formula & space group & system & theory & remark & result \\
\hline
orthorhombic ordered Ba0.5Sr0.5TiO3 & Amm2 & at the lattice parameters of BaSrHf2O6 & PW91 & - & hole effective mass mh* harmonically averaged over directions 1.374 m₀ \\
trigonal ordered CuAl0.5Ga0.5O2 & P-3m1 & - & DFT-r2SCAN & doubtful & hole effective mass mh* harmonically averaged over directions 4.140 m₀ \\
monoclinic NaAg4Cl5 & C2/m & - & GFN1-xTB (tight binding) & doubtful & hole effective mass mh* harmonically averaged over directions 1.627 m₀ \\
tetragonal Ca2TiSnO6 & P4/mmm & pressurized to 9 GPa & DFT-r2SCAN & doubtful & hole effective mass mh* harmonically averaged over directions 1.088 m₀ \\
Ca3BN2Br3 & R32 & +3% biaxial strain in the (0001) plane, other dimensions held & DFT-r2SCAN & doubtful & hole effective mass mh* harmonically averaged over directions 4.173 m₀ \\
Ba4ZrSnO8 & C2/m & - & DFT-PBEsol & doubtful & hole effective mass mh* harmonically averaged over directions 1.665 m₀ \\
trigonal ordered Mg0.25Zn0.75O & P3m1 & under biaxial strain of -2% in the (0001) plane & DFT-r2SCAN & - & hole effective mass mh* harmonically averaged over directions 0.795 m₀; strain-induced change in total energy 6.806 meV/atom; mean in-plane normal stress in the tension-positive convention -4.629 GPa \\
hexagonal SnC & P6_3mc & - & DFT-r2SCAN & - & hole effective mass mh* harmonically averaged over directions 0.237 m₀ \\